DFT results

Compound	System	Functional	Remark	Result
adsorbed 4-atom Al cluster on hydroxylated monoclinic-phase HfO2(-111) carrying 2.3 terminal and 2.3 bridging OH per nm²	most stable configuration found, no reaction with the surface	rev-vdW-DF2	the same calculation in r2SCAN+rVV10 missed its lab check; rests on an intact structure that is metastable against reacting with the surface	energy to detach one atom as an isolated adatom 0.71 eV; energy to split into adsorbed clusters of 2 and 2 atoms 1.29 eV
a 4-atom Sb cluster on bare ZrN(100)	lowest form found, unreacted with the surface	RPBE	the same calculation in r2SCAN+rVV10 missed its lab check; the program warned about an electronic state	energy to detach one atom as an isolated adatom 0.48 eV